{"compound": "VCr5", "space_group": "Cmmm", "system": "neutral Cr vacancy (next to 8 Cr), 24-atom cell", "method": "LDA (VWN)", "density of states within about 0.4 eV of the Fermi level [states/eV per atom]": 0.817}
{"compound": "rhombohedral ordered W₀.₈Mo₀.₂S₂", "space_group": "R3m", "system": "As-for-S substitution (As_S) (site 5 of 10), 1 of 30 replaced", "method": "DFT (LDA)", "remark": "doubtful: it includes the strain energy of another functional's geometry", "substitution energy [eV]": 2.2}